Simulation summary

According to HSE06 ΔSCF on r2SCAN+rVV10 geometries, a surface Ga atom (bonded to 3 As, and to C of the adsorbate; 0.1 Å below the adsorbate-free surface's top heavy atom) beside reacted ZnEt2 (split into C2H5Zn (on As) and C2H5 (on Ga)) on bare (110) face of GaAs (surface concentration Γ = 0.74 nm⁻²) (remark: its lab check passed, but had no case like this; its calibration, in a metal, may not carry over; other products may be lower) has a binding energy Eb of the gallium 2p3/2 level with respect to the vacuum level of the surface without adsorbates (calibrated to one measured line) of 1121.47 eV.

At the HSE06 ΔSCF on r2SCAN+rVV10 geometries level, a Ga atom (in C2H6Ga; bonded to 2 C, and to 2 O of the surface) of the adsorbed product of the step O-H* + GaMe3 → O-GaMe2* + CH4 on hydroxyl-terminated α-Al₂O₃(0001) at a bridging OH coverage of 15.3 nm⁻² (surface concentration Γ = 0.73 nm⁻²) (remark: its lab check passed, but had no case like this; its calibration, in a metal, may not carry over; the product may have lower forms) shows a binding energy Eb of the gallium 2p3/2 level with respect to the vacuum level of the surface without adsorbates (calibrated to one measured line) of 1121.34 eV.

At the HSE06 ΔSCF on r2SCAN+rVV10 geometries level, a Ga atom (in a molecule with no bond to the surface; bonded to 3 C) of intact adsorbed GaMe3 on amorphous SiO₂ with 4.1 OH groups/nm² (surface concentration Γ = 0.69 nm⁻²) (remark: its lab check passed, but had no case like this; one small patch, and a learned potential made the glass; the surface is metastable, as it has a lower form; its calibration, in a metal, may not carry over) shows a binding energy Eb of the gallium 2p3/2 level with respect to the vacuum level of the surface without adsorbates (calibrated to one measured line) of 1122.24 eV.

At the r2SCAN ΔSCF on r2SCAN+rVV10 geometries level, a Ga atom (in C2H6GaO; bonded to C and O, and to 2 O of the surface) of the adsorbed product of the step O-GaEt2* + H2O → O-GaEt(OH)* + C2H6 (earlier: GaEt3 binds at O-H and loses Et as C2H6) on amorphous InGaZnO₄ with 6.9 OH groups/nm² (surface concentration Γ = 0.86 nm⁻²) (remark: its lab check passed, but had no case like this; one small patch, and a learned potential made the glass; the surface is metastable, as it has a lower form; its calibration, in a metal, may not carry over; the product may have lower forms) shows a binding energy Eb of the gallium 2p3/2 level with respect to the vacuum level of the surface without adsorbates (calibrated to one measured line) of 1122.32 eV.

At the PBEsol ΔSCF on r2SCAN+rVV10 geometries level, a Ga atom (in C4H10Ga; bonded to 2 C, and to Cl of the surface) of reacted GaEt3 (split into C4H10ClGa (with Cl from the slab, with no bond to the surface) and C2H5 (on Si)) on Si(100)-(2×1), with one Cl on each dimer atom (coverage 0.85 per nm²) (remark: its lab check passed, but had no case like this; its calibration, in a metal, may not carry over; other products may be lower) shows a binding energy Eb of the gallium 2p3/2 level with respect to the vacuum level of the surface without adsorbates (calibrated to one measured line) of 1122.44 eV.

At the PBEsol ΔSCF on r2SCAN+rVV10 geometries level, a surface Ga atom (bonded to 3 N, and to Cl of the adsorbate; 0.1 Å above the adsorbate-free surface's top heavy atom) beside reacted BCl3 (split into BCl2 (on N) and Cl (on Ga)) on bare (101̄0) face of GaN (surface concentration Γ = 1.01 nm⁻²) (remark: its lab check passed, but had no case like this; its calibration, in a metal, may not carry over; other products may be lower) shows a binding energy Eb of the gallium 2p3/2 level with respect to the vacuum level of the surface without adsorbates (calibrated to one measured line) of 1121.47 eV.

At the r2SCAN ΔSCF on r2SCAN+rVV10 geometries level, a Ga atom (in C2H7GaN; bonded to N and C, and to 2 N of the surface) of the adsorbed product of the step N-GaEt2* + NH3 → N-GaEt(NH2)* + C2H6 (earlier: GaEt3 binds at N-H and loses Et as C2H6) on β-Si₃N₄ (0001) with surface densities of 6.0 nm⁻² for NH₂ and 6.0 nm⁻² for NH (surface concentration Γ = 0.67 nm⁻²) (remark: its lab check passed, but had no case like this; its calibration, in a metal, may not carry over; the product may have lower forms) shows a binding energy Eb of the gallium 2p3/2 level with respect to the vacuum level of the surface without adsorbates (calibrated to one measured line) of 1120.68 eV.

At the PBEsol ΔSCF on r2SCAN+rVV10 geometries level, a surface Ga atom (bonded to 6 O; 3.2 Å below the surface's top heavy atom; one of 4 alike) of hydroxylated β-Ga₂O₃(010) at a terminal OH coverage of 5.8 nm⁻² and a bridging OH coverage of 5.8 nm⁻² (remark: its lab check passed, but had no case like this; its calibration, in a metal, may not carry over) shows an EB(Ga 2p3/2) (E_vac = 0, calibrated to one experimental line) of 1122.24 eV.